tetragonal (P42/nmc) Hf0.5Zr0.5O2 with S on 3.12% of the anion sites, unstressed, disorder represented by a single Hf₁₆Zr₁₆O₆₂S₂ quasirandom cell by LDA (remark: the same calculation in r2SCAN+rVV10 missed its lab check; the tetragonal cell is distorted, and is tetragonal only on average) → energy above the polar orthorhombic phase (Pca2_1) 46.9 meV per formula unit
gas-phase dissociative ionization e⁻ + MeCH=NH → CH3CHN + H⁺ + 2 e⁻, parent molecule: ethanimine by ωB97M-V//ωB97X-D3(BJ) → minimum energy thermochemically required for the reaction at 0 K 17.24 eV